{"compound": "FeC4O4", "space_group": "Ibam", "method": "r²SCAN+rVV10", "atomic volume [Å^3/atom]": 14}
{"compound": "C2H6Se6", "space_group": "P21/c", "system": "-0.5% uniaxial deformation along [010]", "method": "HSE06+D3", "largest C–ligand distance in the first coordination shell [Å]": 1.461, "average transverse strain [%]": 0.280}
{"compound": "HfMo5", "space_group": "Cmmm", "method": "vdW-DF3-opt1", "atomic volume [Å^3/atom]": 16}
{"compound": "Cu4NiSi2S7", "space_group": "C2", "system": "at a pressure of 1.5 GPa", "method": "HSE06 hybrid DFT", "net magnetization [Bohr magnetons per atom]": 0.1}